First-principles data

At the r2SCAN+rVV10 level, Y-doped ferroelectric orthorhombic ZrO2 (Pca2_1) with 12.5% of the cations substituted, the dopants clustered on neighboring sites and charge-compensating vacancies on 3.12% of the O sites (supercell of Zr28Y4O62, σij = 0 for all components) (remark: the polar phase is strongly distorted) shows an effective coordination number of Y of 6.6, a mean bond length of Y of 2.273 Å, an effective coordination number of Zr of 6.5, a mean bond length of Zr of 2.143 Å, an effective coordination number of O of 3.4 and a mean bond length of O of 2.155 Å.

At the r2SCAN+rVV10 level, anatase TiO2 with 1 Y for Ti and 1 F for O in 8 formula units (lowest arrangement found, stress-free, space group Cm) (remark: not checked against measurements; functionals give different space groups) shows an effective coordination number of Y of 5.7, a largest displacement of Y from its ideal site of 0.04 Å, a largest displacement of O from its ideal site of 0.43 Å and a largest displacement of F from its ideal site of 0.68 Å.

At the r2SCAN+rVV10 level, polar orthorhombic (Pca21) HfO2 with Y on 6.25% of the cation sites and compensating vacancies on 1.56% of the O sites ((111) film at +2% biaxial strain, one quasi-random Hf30Y2O63 cell) shows an effective coordination number of Y of 6.3, a mean bond length of Y of 2.271 Å, an effective coordination number of Hf of 6.6, a mean bond length of Hf of 2.138 Å, an effective coordination number of O of 3.3 and a mean bond length of O of 2.143 Å.

At the r2SCAN+rVV10 level, monoclinic P21/c HfO2 co-doped with Y (3.12%) and Nb (3.12%) on the cation sublattice (zero external stress, random alloy modelled by one Hf30YNbO64 SQS) shows an effective coordination number of Y of 6.8, a mean bond length of Y of 2.246 Å, an effective coordination number of Hf of 6.7, a mean bond length of Hf of 2.126 Å, an effective coordination number of Nb of 6.4 and a mean bond length of Nb of 2.043 Å.

According to r2SCAN+rVV10, Y-doped monoclinic Hf0.5Zr0.5O2 (P21/c) with Y on 12.5% of cation sites and charge-compensating vacancies on 3.12% of O sites (polar-phase (001) in-plane lattice, ε∥ = +2%, this phase in its lowest-energy epitaxial orientation, single quasirandom Hf14Zr14Y4O62 supercell) has an effective coordination number of Y of 6.6, a mean bond length of Y of 2.273 Å, an effective coordination number of Hf of 6.5, a mean bond length of Hf of 2.119 Å, an effective coordination number of Zr of 6.5 and a mean bond length of Zr of 2.136 Å.

According to r2SCAN+rVV10, antipolar Pbca-ZrO2 with 12.5% of the host cations replaced by yttrium and 12.5% by tantalum (zero external stress, random alloy modelled by one Zr24Y4Ta4O64 SQS) has an effective coordination number of Y of 6.8, a mean bond length of Y of 2.261 Å, an effective coordination number of Zr of 6.8, a mean bond length of Zr of 2.150 Å, an effective coordination number of Ta of 6.7 and a mean bond length of Ta of 2.048 Å.

According to r2SCAN+rVV10, Y-doped monoclinic HfO2 (P21/c) with Y on 12.5% of cation sites and charge-compensating vacancies on 3.12% of O sites (polar-phase (111) in-plane lattice, ε∥ = +2%, this phase in its lowest-energy epitaxial orientation, single quasirandom Hf28Y4O62 supercell) has an effective coordination number of Y of 6.7, a mean bond length of Y of 2.276 Å, an effective coordination number of Hf of 6.5, a mean bond length of Hf of 2.117 Å, an effective coordination number of O of 3.3 and a mean bond length of O of 2.128 Å.

According to r2SCAN+rVV10, polar orthorhombic (Pca21) ZrO2 with Y on 6.25% of the cation sites and compensating vacancies on 1.56% of the O sites ((001) film at +2% biaxial strain, one quasi-random Zr30Y2O63 cell) has an effective coordination number of Y of 6.3, a mean bond length of Y of 2.278 Å, an effective coordination number of Zr of 6.5, a mean bond length of Zr of 2.153 Å, an effective coordination number of O of 3.3 and a mean bond length of O of 2.159 Å.

At the r2SCAN+rVV10 level, monoclinic HfO2 of space group P21/c doped with Y (12.5% of cation sites) and Ce (6.25% of cation sites), compensated by vacancies on 3.12% of O sites (zero external stress, random alloy modelled by one Hf26Y4Ce2O62 SQS) shows an effective coordination number of Y of 6.6, a mean bond length of Y of 2.272 Å, an effective coordination number of Hf of 6.5, a mean bond length of Hf of 2.121 Å, an effective coordination number of Ce of 6.7 and a mean bond length of Ce of 2.268 Å.

According to r2SCAN+rVV10, Y- and Ta-codoped o-Hf0.5Zr0.5O2 (Pca2₁), Y at 3.12% and Ta at 3.12% of the cation sublattice (zero external stress, random alloy modelled by one Hf15Zr15YTaO64 SQS) has an effective coordination number of Y of 6.8, a mean bond length of Y of 2.258 Å, an effective coordination number of Hf of 6.8, a mean bond length of Hf of 2.133 Å, an effective coordination number of Zr of 6.7 and a mean bond length of Zr of 2.144 Å.

At the r2SCAN+rVV10 level, (Y,Ga):Hf0.5Zr0.5O2, tetragonal P42/nmc, 6.25% Y plus 6.25% Ga cation-site substitution with compensating vacancies on 3.12% of O sites (zero external stress, random alloy modelled by one Hf14Zr14Y2Ga2O62 SQS) shows an effective coordination number of Y of 7.8, a mean bond length of Y of 2.320 Å, an effective coordination number of Hf of 6.6, a mean bond length of Hf of 2.130 Å, an effective coordination number of Zr of 6.4 and a mean bond length of Zr of 2.143 Å.

At the r2SCAN+rVV10 level, monoclinic (P21/c) HfO2 with Y on 6.25% of the cation sites and compensating vacancies on 1.56% of the O sites (stress-free, one quasi-random Hf30Y2O63 cell) shows an effective coordination number of Y of 6.3, a mean bond length of Y of 2.234 Å, an effective coordination number of Hf of 6.7, a mean bond length of Hf of 2.125 Å, an effective coordination number of O of 3.4 and a mean bond length of O of 2.130 Å.

At the r2SCAN+rVV10 level, tetragonal (P42/nmc) Hf0.5Zr0.5O2 with Y on 12.5% of the cation sites and W on 6.25% of the cation sites (stress-free, one quasi-random Hf13Zr13Y4W2O64 cell) (remark: the tetragonal cell is distorted, and is tetragonal only on average) shows an effective coordination number of Y of 7.4, a mean bond length of Y of 2.307 Å, an effective coordination number of Hf of 6.2, a mean bond length of Hf of 2.112 Å, an effective coordination number of Zr of 6.7 and a mean bond length of Zr of 2.159 Å.

At the r2SCAN+rVV10 level, Y/Nb co-doped tetragonal ZrO2 (P42/nmc) with 6.25% Y and 6.25% Nb on the cation sites (polar-phase (001) in-plane lattice, ε∥ = -2%, this phase in its lowest-energy epitaxial orientation, single quasirandom Zr28Y2Nb2O64 supercell) shows an effective coordination number of Y of 7.8, a mean bond length of Y of 2.304 Å, an effective coordination number of Zr of 6.7, a mean bond length of Zr of 2.148 Å, an effective coordination number of Nb of 4.3 and a mean bond length of Nb of 1.919 Å.

According to r2SCAN+rVV10, polar orthorhombic (Pca21) Hf0.5Zr0.5O2 with Y on 6.25% of the cation sites and compensating vacancies on 1.56% of the O sites (clamped to the polar phase's (001) plane at -2% biaxial strain, in its own lowest orientation, one quasi-random Hf15Zr15Y2O63 cell) has an effective coordination number of Y of 6.3, a mean bond length of Y of 2.255 Å, an effective coordination number of Hf of 6.7, a mean bond length of Hf of 2.129 Å, an effective coordination number of Zr of 6.6 and a mean bond length of Zr of 2.139 Å.

According to r2SCAN+rVV10, the anatase polymorph of TiO2 with substitution of 1 Ti by Y and 1 O by Cl in every 16 formula units (min-energy config. found, stress = 0, SG Pm) (remark: not checked against measurements) has an effective coordination number of Y of 5.9, a largest displacement of Y from its ideal site of 0.05 Å, a largest displacement of O from its ideal site of 0.37 Å and a largest displacement of Cl from its ideal site of 0.98 Å.

According to r2SCAN+rVV10, monoclinic P21/c HfO2 co-doped with Y (6.25%) and Ta (6.25%) on the cation sublattice (zero external stress, random alloy modelled by one Hf28Y2Ta2O64 SQS) has an effective coordination number of Y of 6.7, a mean bond length of Y of 2.245 Å, an effective coordination number of Hf of 6.7, a mean bond length of Hf of 2.127 Å, an effective coordination number of Ta of 6.6 and a mean bond length of Ta of 2.044 Å.

According to r2SCAN+rVV10, polar orthorhombic (space group No. 29) ZrO2 with Y on 6.25% of cation sites, compensating V_O on 1.56% and uncompensated V_O on 1.56% of O sites (zero external stress, random alloy modelled by one Zr30Y2O62 SQS) has an effective coordination number of Y of 6.4, a mean bond length of Y of 2.258 Å, an effective coordination number of Zr of 6.5, a mean bond length of Zr of 2.143 Å, an effective coordination number of O of 3.4 and a mean bond length of O of 2.147 Å.

According to r2SCAN+rVV10, monoclinic ZrO2 of space group P21/c doped with Y (12.5% of cation sites) and Ti (6.25% of cation sites), compensated by vacancies on 3.12% of O sites (zero external stress, random alloy modelled by one Zr26Y4Ti2O62 SQS) has an effective coordination number of Y of 6.3, a mean bond length of Y of 2.252 Å, an effective coordination number of Zr of 6.6, a mean bond length of Zr of 2.138 Å, an effective coordination number of Ti of 5.3 and a mean bond length of Ti of 1.955 Å.

According to r2SCAN+rVV10, Y/Ta co-doped tetragonal HfO2 (P42/nmc) with 6.25% Y and 6.25% Ta on the cation sites (polar-phase (001) in-plane lattice, ε∥ = -2%, this phase in its lowest-energy epitaxial orientation, single quasirandom Hf28Y2Ta2O64 supercell) (remark: the tetragonal cell is distorted, and is tetragonal only on average) has an effective coordination number of Y of 7.6, a mean bond length of Y of 2.293 Å, an effective coordination number of Hf of 6.4, a mean bond length of Hf of 2.116 Å, an effective coordination number of Ta of 4.8 and a mean bond length of Ta of 1.936 Å.

According to r2SCAN+rVV10, Y,Sc-codoped polar orthorhombic (Pca2_1) Hf0.5Zr0.5O2 with Y on 3.12% and Sc on 3.12% of the cation sites and compensating vacancies on 1.56% of the O sites (zero external stress, random alloy modelled by one Hf15Zr15YScO63 SQS) has an effective coordination number of Y of 6.8, a mean bond length of Y of 2.262 Å, an effective coordination number of Hf of 6.7, a mean bond length of Hf of 2.131 Å, an effective coordination number of Zr of 6.6 and a mean bond length of Zr of 2.142 Å.

According to r2SCAN+rVV10, antipolar orthorhombic (Pbca) ZrO2 with Y on 6.25% of the cation sites and Ta on 6.25% of the cation sites (stress-free, one quasi-random Zr28Y2Ta2O64 cell) has an effective coordination number of Y of 6.9, a mean bond length of Y of 2.266 Å, an effective coordination number of Zr of 6.8, a mean bond length of Zr of 2.149 Å, an effective coordination number of Ta of 6.8 and a mean bond length of Ta of 2.053 Å.

At the r2SCAN+rVV10 level, anatase TiO2 with 2 Y for Ti and 1 O vacancy in 12 formula units (lowest arrangement found, stress-free, space group P1) (remark: not checked against measurements) shows an effective coordination number of Y of 5.8, a largest displacement of Y from its ideal site of 0.26 Å and a largest displacement of O from its ideal site of 0.70 Å.

At the r2SCAN+rVV10 level, Y-doped monoclinic ZrO2 (P21/c) with Y on 6.25% of cation sites and charge-compensating vacancies on 1.56% of O sites (zero external stress, random alloy modelled by one Zr30Y2O63 SQS) shows an effective coordination number of Y of 6.8, a mean bond length of Y of 2.270 Å, an effective coordination number of Zr of 6.6, a mean bond length of Zr of 2.139 Å, an effective coordination number of O of 3.4 and a mean bond length of O of 2.145 Å.

At the r2SCAN+rVV10 level, tetragonal (P42/nmc) Hf0.5Zr0.5O2 with Al on 6.25% of the cation sites, Y on 6.25% of the cation sites and compensating vacancies on 3.12% of the O sites (stress-free, one quasi-random Hf14Zr14Al2Y2O62 cell) (remark: the tetragonal cell is distorted, and is tetragonal only on average) shows an effective coordination number of Y of 7.0, a mean bond length of Y of 2.316 Å, an effective coordination number of O of 3.3 and a mean bond length of O of 2.119 Å.

According to r2SCAN+rVV10, oxygen-deficient antipolar Pbca Hf0.5Zr0.5O2 with cation fractions of 12.5% Y and 6.25% Ti compensated by vacancies at 3.12% of the oxygen positions (zero external stress, random alloy modelled by one Hf13Zr13Y4Ti2O62 SQS) has an effective coordination number of Y of 6.6, a mean bond length of Y of 2.264 Å, an effective coordination number of Hf of 6.7, a mean bond length of Hf of 2.131 Å, an effective coordination number of Zr of 6.5 and a mean bond length of Zr of 2.140 Å.

At the r2SCAN+rVV10 level, Y/P co-doped tetragonal HfO2 (P42/nmc) with 9.38% Y and 9.38% P on the cation sites (zero external stress, random alloy modelled by one Hf26Y3P3O64 SQS) (remark: the tetragonal cell is distorted, and is tetragonal only on average) shows an effective coordination number of Y of 7.1, a mean bond length of Y of 2.293 Å, an effective coordination number of Hf of 6.1, a mean bond length of Hf of 2.111 Å, an effective coordination number of P of 4.0 and a mean bond length of P of 1.564 Å.

At the r2SCAN+rVV10 level, tetragonal (P42/nmc) ZrO2 with Y on 12.5% of the cation sites and W on 6.25% of the cation sites (stress-free, one quasi-random Zr26Y4W2O64 cell) (remark: the tetragonal cell is distorted, and is tetragonal only on average) shows an effective coordination number of Y of 7.5, a mean bond length of Y of 2.306 Å, an effective coordination number of Zr of 6.7, a mean bond length of Zr of 2.154 Å, an effective coordination number of W of 4.9 and a mean bond length of W of 1.866 Å.

According to r2SCAN+rVV10, antipolar orthorhombic (Pbca) ZrO2 with Y on 12.5% of the cation sites, Si on 6.25% of the cation sites and compensating vacancies on 3.12% of the O sites (stress-free, one quasi-random Zr26Y4Si2O62 cell) has an effective coordination number of Y of 6.9, a mean bond length of Y of 2.306 Å, an effective coordination number of Zr of 6.4, a mean bond length of Zr of 2.134 Å, an effective coordination number of Si of 4.4 and a mean bond length of Si of 1.695 Å.

At the r2SCAN+rVV10 level, antipolar orthorhombic (Pbca) HfO2 with Y on 12.5% of the cation sites and compensating vacancies on 3.12% of the O sites (stress-free, one quasi-random Hf28Y4O62 cell) shows an effective coordination number of Y of 6.7, a mean bond length of Y of 2.281 Å, an effective coordination number of Hf of 6.6, a mean bond length of Hf of 2.126 Å, an effective coordination number of O of 3.4 and a mean bond length of O of 2.137 Å.

At the r2SCAN+rVV10 level, polar orthorhombic (Pca21) Hf0.5Zr0.5O2 with Y on 6.25% of the cation sites and F on 3.12% of the anion sites (stress-free, one quasi-random Hf15Zr15Y2O62F2 cell) shows an effective coordination number of Y of 6.9, a mean bond length of Y of 2.252 Å, an effective coordination number of Hf of 6.8, a mean bond length of Hf of 2.134 Å, an effective coordination number of Zr of 6.7 and a mean bond length of Zr of 2.145 Å.

At the r2SCAN+rVV10 level, oxygen-deficient antipolar Pbca HfO2 with cation fractions of 6.25% Y and 6.25% Sc compensated by vacancies at 3.12% of the oxygen positions (zero external stress, random alloy modelled by one Hf28Y2Sc2O62 SQS) shows an effective coordination number of Y of 6.9, a mean bond length of Y of 2.289 Å, an effective coordination number of Hf of 6.5, a mean bond length of Hf of 2.121 Å, an effective coordination number of Sc of 6.3 and a mean bond length of Sc of 2.137 Å.